golden-rule ionisation rates on PBE orbitals with energies matched to HSE06 gives GaAs (thickness 0.92 um, dopant conc. 1E+15 cm-3) an impact-ionization threshold energy of electrons Eth,e of 3.29 eV.
golden-rule ionisation rates on PBE orbitals with energies matched to HSE06 gives a 1.3 µm thick InP layer with a doping concentration of 1.5 × 10¹⁶ cm⁻³ an impact-ionization threshold energy of electrons Eth,e of 3.56 eV.
golden-rule ionisation rates on PBE orbitals with energies matched to HSE06 gives AlGa2InAs4 (thickness 0.5 um, dopant conc. 1E+15 cm-3) an impact-ionization threshold energy of electrons Eth,e of 3.15 eV.